First-principles data

formula	symmetry	case	theory	remark	result
tetragonal InLa12Y3	P4/mmm, no. 123	neutral lanthanum on the yttrium site (site 1 of 2), 32-atom cell, μi = μi(pure element)	HSE06	doubtful: it includes the strain energy of another functional's geometry	formation energy -0.02 eV
tetragonal C4NbV5	P4/m, no. 83	-	r²SCAN	-	density 6.706 g/cm³; mean distance to the nearest neighbour 2.175 Å; lattice constant a 5.772 Å; lattice constant c 2.941 Å; mean distance from Nb to its 4 nearest neighbours 2.255 Å; mean distance from V to its 4 nearest neighbours 2.193 Å
tetragonal Au2Cu3	P4/m, no. 83	platinum atom occupying a gold lattice site, sublattice concentration 1/12	r2SCAN+rVV10	-	density of states within about 0.4 eV of the Fermi level 0.265 states/eV per atom
RuNi3Si4	R3	neutral Si vacancy (next to 5 Ni, 2 Ru and 6 Si), 32-atom cell, from the pure elements	vdW-DF2	doubtful: it includes the strain energy of another functional's geometry	formation energy -1.31 eV
rhombohedral Au3BaSi (11-20)	R3m, no. 160	10.1 Å thick layer	HSE06	doubtful: it includes the strain energy of another functional's geometry	surface energy 0.74 J/m²
tetragonal CuSbTi (100)	I4/mmm, no. 139	11.6 Å thick layer	PBEsol	-	work function 4.43 eV
cubic In2La6N	Fm-3m, no. 225	arsenic atom occupying a nitrogen lattice site, sublattice concentration 1/4	r²SCAN	-	lattice constant a 10.40 Å; mean distance from the doped site to its 6 nearest neighbours 2.813 Å; change in volume per atom 2.956 %
trigonal AsIn6N2P3	P3m1, no. 156	oxygen atom occupying a nitrogen lattice site (site 2 of 2), sublattice concentration 1/8	r²SCAN	-	lattice constant a 4.015 Å; lattice constant c 19.60 Å; change in volume per atom 1.297 %
monoclinic Al4AsN2P	Cc, no. 9	-	r²SCAN	-	energy of mixing from Al2NP and Al2NAs in the Pmn21 structure 3.385 meV/atom
triclinic ordered Cs0.25Rb0.75Hg	P1, no. 1	-	r²SCAN	-	formation energy -0.25 eV per atom
VBiO3	Pnma	(100) surface, 11.2 Å film	HSE06	-	net magnetic moment 0.40 μB per atom
tetragonal La2MnRh3Sb4	P-4m2, no. 115	neutral antimony on the rhodium site (4-fold site), 30-atom cell, μi = μi(pure element)	rev-vdW-DF2	doubtful: it includes the strain energy of another functional's geometry	formation energy 2.37 eV
tetragonal Cu4Ni4Rh (100)	I4/mmm, no. 139	7.6 Å thick layer	PET-OMat-S (machine-learned potential)	-	surface energy 2.01 J/m²
tetragonal HfMoNb2 (110)	P4/mmm, no. 123	4.6 Å thick layer	r²SCAN	-	theoretical band gap 0.00 eV
tetragonal BaCu2O4	I4_1/a, no. 88	chlorine atom occupying an oxygen lattice site, sublattice concentration 1/16	r²SCAN	-	lattice constant a 6.358 Å; lattice constant c 9.626 Å; mean distance from the doped site to its 2 nearest neighbours 2.200 Å; change in volume per atom 4.155 %
orthorhombic Ir4NbSn7	Immm, no. 71	dopants on nearby sites	optPBE-vdW	-	density of states within about 0.4 eV of the Fermi level 0.390 states/eV per atom